Simulation summary

ωB97M-V//ωB97X-D3(BJ) run on gas-phase reaction ZnH(SH)⁻ → Zn(SH)⁻ + H (remark: not checked against measurements) finished: dissociation energy (T = 0 K) = 1.73 eV
ωB97M-V//ωB97X-D3(BJ) run on gas-phase dissociation Se(OH)(OiPr)⁻ → Se(OiPr) + OH⁻ (remark: not checked against measurements) finished: dissociation energy (T = 0 K) = 1.85 eV
ωB97M-V//ωB97X-D3(BJ) run on gas-phase reaction POCl⁻ → PCl⁻ + O (remark: not checked against measurements) finished: dissociation energy (T = 0 K) = 6.73 eV
ωB97M-V//ωB97X-D3(BJ) run on the gas-phase dissociation CoCp(NH3)⁺ → Co(NH3) + Cp⁺ (remark: not checked against measurements; a ground state's spin is unsure) finished: dissociation energy (T = 0 K) = 6.04 eV
ωB97M-V//ωB97X-D3(BJ) run on gas-phase dissociation TaMe3⁺ → TaMe2 + CH3⁺ (remark: not checked against measurements) finished: dissociation energy (T = 0 K) = 6.63 eV
ωB97M-V//ωB97X-D3(BJ) run on gas-phase cleavage of the parent ion SiH(SiH3)2⁺ into the fragment ion Si(SiH3)2⁺ and atomic H (remark: not checked against measurements) finished: dissociation energy (T = 0 K) = 3.55 eV
ωB97M-V//ωB97X-D3(BJ) run on gas-phase dissociation Zr(allyl)Cl3⁺ → Zr(allyl)Cl2⁺ + Cl (remark: not checked against measurements) finished: dissociation energy (T = 0 K) = 2.83 eV
ωB97M-V//ωB97X-D3(BJ) run on dissociation of GeCl3(NiPr2)⁺ into GeCl3⁺ and NiPr2 in the gas phase (remark: not checked against measurements) finished: dissociation energy (T = 0 K) = 3.41 eV
ωB97M-V//ωB97X-D3(BJ) run on gas-phase dissociation InMe(SiMe3)⁺ → InMe⁺ + SiMe3 (remark: not checked against measurements) finished: dissociation energy (T = 0 K) = 3.19 eV
ωB97M-V//ωB97X-D3(BJ) run on loss of neutral PF3 from Rh(PF3)4⁻ to form Rh(PF3)3⁻ in the gas phase (remark: not checked against measurements) finished: dissociation energy (T = 0 K) = 1.95 eV
ωB97M-V//ωB97X-D3(BJ) run on gas-phase dissociation Si(O)MeCl⁻ → Si(O)Me + Cl⁻ (remark: not checked against measurements) finished: dissociation energy (T = 0 K) = 1.99 eV
ωB97M-V//ωB97X-D3(BJ) run on dissociation of AlF2(NH2)⁺ into AlF2⁺ and NH2 in the gas phase (remark: not checked against measurements) finished: dissociation energy (T = 0 K) = 3.04 eV